| Compound | Case | Theory | Remark | Result |
|---|---|---|---|---|
| the reaction SiHCl2* → SiCl2* + H* on Si-terminated tetragonal MoSi2(112) | - | harmonic transition-state theory on rev-vdW-DF2 | this method missed its lab check on barriers | log10 of the forward rate constant in s⁻¹ at 200 °C 6.4; log10 of the forward rate constant in s⁻¹ at 300 °C 7.4; log10 of the forward rate constant in s⁻¹ at 400 °C 8.1; common logarithm of the rate constant of the back reaction in s⁻¹ per site, at 300 °C and unit coverages 5.4 |
| 4H-SiC | Mn_Si, at the h site of Si, total magnetic moment 2 μ_B for q = +1 and 3 μ_B for q = 0 | r²SCAN | such barriers missed their lab check, and real ones can be far lower | ΔE_b for e⁻ capture (Marcus), initial charge state +1 1.13 eV; classical hole capture barrier at charge 0 from the configuration coordinate diagram 0.38 eV; hole capture barrier from Marcus theory (initial charge state 0) 0.29 eV |
| ferroelectric Pca2_1 Hf0.5Zr0.5O2(001) film sandwiched between Nb(110) electrodes under short-circuit conditions | single-domain cation-ordered film of 8 cation layers, sharp interfaces, bcc Nb electrodes strained to the film lattice, P relative to cubic fluorite | TASK on r2SCAN+rVV10 geometries | the same calculation in HSE06 missed its lab check | E_C − E_F at the interface that the polarisation points away from 1.39 eV; electron SBH at the interface on the head side of the polarization vector 1.13 eV; hole injection barrier at the electrode from which the polarization points away 3.97 eV; Φ_p (P pointing toward the interface) 4.23 eV |
| polar orthorhombic (Pca21) HfO2 with Nd on 6.25% of the cation sites and compensating vacancies on 1.56% of the O sites | stress-free, one quasi-random Hf30Nd2O63 cell, single domain, axis 1 the long one and 3 along the polarization as counted from fluorite | GGA-PBEsol | not checked against measurements | piezoelectric tensor element e33 -1.42 C/m²; piezoelectric tensor element e31 -1.48 C/m²; piezoelectric tensor element e32 -1.45 C/m²; piezoelectric tensor element e15 -0.24 C/m²; piezoelectric tensor element e24 0.64 C/m² |
| gas-phase reaction ZnMe(NEt2) → ZnMe(NHEt) + C2H4 | - | transition-state theory on r2SCAN-D4//PBE0-D3(BJ) | not checked against measurements | log10 k∞ (s⁻¹) at 200 °C -14.8; log10 k∞ (s⁻¹) at 300 °C -9.8; log10 k∞ (s⁻¹) at 400 °C -6.3 |
| a 4-atom Mn cluster on bare AlN(10-10) | lowest form found, unreacted with the surface | HSE06+D3(BJ)//r2SCAN+rVV10 | the same calculation in r2SCAN+rVV10 missed its lab check; its magnetic state differs between methods; the flat form isn't level | E_b/n relative to isolated adatoms (positive = attractive) 0.25 eV; energy released per atom on forming the adsorbed cluster from free gas-phase atoms (positive if exothermic) 2.33 eV; energy to split into supported clusters of 2 and 2 atoms 0.24 eV |
| gas-phase reaction Zn(acac)2(NHMe2) → Zn(acac)2 + HNMe2 | acac: acetylacetonato | a collision-limit estimate on r2SCAN-D4//PBE0-D3(BJ) | not checked against measurements | maximum possible log10 k∞ at 200 °C, k∞ in s⁻¹ 11.8; maximum possible log10 k∞ at 300 °C, k∞ in s⁻¹ 12.9 |
| non-crystalline InGaZnO4 formed by cooling at 270 kelvin per picosecond | O atom (bonded to 1 In, 1 Ga and 2 Zn; 3.80 Å from the defect) at interstitial H (charge -1; as a hydroxyl; nearest metals Ga at 2.6 Å, Zn at 2.6 Å, Ga at 2.7 Å, Zn at 2.7 Å and In at 3.0 Å) | r²SCAN | such values missed their lab check; a learned potential made the glass; it may ionize in a larger cell; metals trap two of the electrons, and in HSE06 such forms are almost never as stable as charge +1; includes a lasting rearrangement of the glass | nuclear quadrupole coupling constant C_Q of ¹⁷O 3.72 MHz; electric field gradient asymmetry parameter 0.53 |
| reaction Mo((CH3)3CN)2(N(CH3)2)2* → Mo((CH3)3CN)2(CH3NCH2)(N(CH3)2)* + H* on Mo(110) precovered with 9.1 NH per nm² | simulation cell of 1.75 nm² in the surface plane | optB88-vdW//rev-vdW-DF2 | the same calculation in rev-vdW-DF2 missed its lab check on clean surfaces' barriers; the layer rearranges into a higher form than its reference, and a lower one may exist; it binds differently on the clean surface | ΔE_TS relative to the clean surface (gas-phase reference for both) 3.96 eV |
| α-phase Al2O3(0001) surface after hydroxylation, with an areal density of bridging OH of 15.3 nm⁻² | reaction O-H* + O-WCl4* → (O)2WCl3* + HCl (later ligand exchange; following O-H* + WCl5 → O-WCl4* + HCl; the grafted W is bonded to one O of the surface), 1.37 nm² slab cell | rev-vdW-DF2//r2SCAN+rVV10 | r2SCAN+rVV10 missed its lab check on barriers | E_act 0.57 eV; reverse reaction barrier relative to the adsorbed product state 0.51 eV |
| gaseous RuO(OH)2⁻ | doublet, anion of: dihydroxooxoruthenium | ωB97X-D3(BJ) | - | shortest centre–ligand Ru–O bond distance 1.673 Å; longest center-to-ligand Ru–O distance 1.922 Å; min ∠O-Ru-O 117 degrees; maximum O-Ru-O angle 121 degrees |
| hydroxylated monoclinic ZrO2(-111) with 4.5 bridging OH nm⁻² | reaction O-H* + Hf(NMe2)4 → O-Hf(NMe2)3* + HNMe2 (Hf(NMe2)4 = tetrakis(dimethylamido)hafnium), lateral cell area 1.33 nm², under 10 Pa of gas | transition-state theory on ωB97M-V//r2SCAN+rVV10 | r2SCAN+rVV10 missed its lab check on sticking probabilities; includes a rearrangement of the surface | Arrhenius activation energy at 250 °C, relative to the adsorbed state 0.56 eV; log10[k(250 °C)/s⁻¹] for the adsorbed precursor state reacting 7.9 |